Calculated properties

When Cu3ScAl2Se6 [C2] is calculated with r2SCAN+D3(BJ)-ATM (remark: doubtful), the effective mass of electrons is 1.06 m_e.
When CaZrIrAl [F-43m] is calculated with DFT (PBEsol), the incompressibility is 128 GPa.
We ran PET-OMAD-S (machine-learned potential) on zinc cadmium mercury selenide (Zn2CdHgSe4) [I-42m] and found that its C44 is 28.98 GPa, its polycrystalline Poisson's ratio ν (Hill average) is 0.334, its longitudinal sound speed in the polycrystalline material is 3.658 km s⁻¹, its shear sound speed (polycrystalline) is 1.828 km s⁻¹ and its θD from elastic constants is 208.1 K.
We ran r2SCAN meta-GGA on Be1 Mg3 Se2 Te2 [Pmm2] and found that its lowest zone-center optical phonon frequency (negative if imaginary) is 43.67 cm-1.
When potassium titanium vanadium fluoride (K6TiV2F18) [P-3m1] is calculated with PBE+U, the unit cell dimension a is 10.77 Å and the cell length c is 4.903 Å.
When MnCu2 [Cmcm] is calculated with mBEEF, the net spin moment is 1.34 μB/atom.
When manganese cobalt silicide (Mn2Co3Si) [P63/mmc] is calculated with r2SCAN meta-GGA, the net spin moment is 2.06 μB/atom.
When iron aluminum silicide (Fe3Al2Si) [P-3m1] (-1% biaxial strain in the (0001) plane) is calculated with SevenNet-l3i5 (machine-learned potential), the strain energy is 3.439 meV per atom and the average of the two in-plane principal stresses (tension taken as positive) is -4.911 GPa.
When As2 La2 O2 Ti1 Zn1 [P-4m2] is calculated with HSE06 hybrid DFT, the lowest zone-center optical phonon frequency (negative if imaginary) is 62.56 cm-1.
When yttrium bismuth selenide (Y4Bi2Se9) [P-1] is calculated with MACE-MPA-0+D3(BJ) (machine-learned potential), the lowest zone-center optical phonon frequency (negative if imaginary) is 46.22 cm-1.
When AsSe2 [C2/m] (at 2 GPa) is calculated with PET-MAD-S 1.6+D3(BJ) (machine-learned potential), the mean atomic volume is 23.3 Å^3/atom.
We ran SevenNet-l3i5 (machine-learned potential) on In2 O1 Si1 [I-42d] (remark: without LO-TO splitting) and found that its top zone-centre optical mode is 285 cm-1.